- C5FeO5 (C2/c): rMGGAC theoretical smallest valence-to-conduction band gap at the same k-point 3.887 eV